compound	case	functional	remark	result
a-In-Ga-O (cation ratio In:Ga = 1:5)	O atom (neighbours Ga at 1.81 Å (which has 4 O), In at 2.18 Å (6 O), In at 2.32 Å (5 O); 3.13 Å from the defect) at an O vacancy holding one H (charge -1; as H on metal; the missing O was bonded to 1 In and 2 Ga; nearest metals Ga at 1.7 Å, In at 1.9 Å, Ga at 2.1 Å, Ga at 3.1 Å and Ga at 3.6 Å)	r2SCAN ΔSCF	not checked against measurements; a learned potential made the glass; metals trap two of the electrons, and in HSE06 such forms are almost never as stable as charge +1; without the cell's charged background, about 0.2 eV higher per unit of positive charge	O 1s core-level binding energy shift relative to the O average in the defect-free film -0.93 eV
α-cristobalite SiO2(101) with 4.9 single silanols per nm²	O atom (in BrHOSb; bonded to H and Sb; accepting an H bond from O, donating an H bond to O) of the adsorbed product of the step O-SbBr2* + H2O → O-SbBr(OH)* + HBr (earlier: SbBr3 binds at O-H and loses Br as HBr), coverage 0.61 per nm²	HSE06 ΔSCF on r2SCAN+rVV10 geometries	not checked against measurements; the product may have lower forms; less sure, as electrons probably drifted into a level that the hole pulls down	O 1s XPS peak shift in binding energy, referenced to O with 2 bonded H neighbours in H2O vapour -2.11 eV
hydroxylated α-Al2O3(0001) surface with 15.3 bridging OH groups per nm²	O atom (bonded to C and Nb; accepting 2 H bonds from O; one of 5 alike) of intact adsorbed Nb(OEt)5, coverage 0.73 per nm²	r2SCAN ΔSCF on r2SCAN+rVV10 geometries	not checked against measurements	core-level O 1s binding-energy shift (relative to O bonded to C and Nb in gaseous Nb(OEt)5) -0.84 eV; initial-state part of the O 1s shift (relative to O bonded to C and Nb in gaseous Nb(OEt)5) -0.16 eV; final-state (screening) part of the O 1s shift (relative to O bonded to C and Nb in gaseous Nb(OEt)5) -0.68 eV
In-Ga-Zn oxide (amorphous, 4:1:1 metal atomic ratio)	O atom (neighbours In at 2.03 Å (which has 5 O), In at 2.11 Å (5 O), In at 2.19 Å (4 O); 2.59 Å from the defect) at an O vacancy (charge +2; the missing O was bonded to 3 In; nearest metals In at 2.3 Å, In at 2.5 Å, In at 2.8 Å, In at 3.0 Å and In at 3.1 Å)	LAK ΔSCF on r2SCAN geometries	not checked against measurements; a learned potential made the glass; without the cell's charged background, about 0.2 eV higher per unit of positive charge	O 1s core-level binding energy shift relative to the O average in the defect-free film -0.28 eV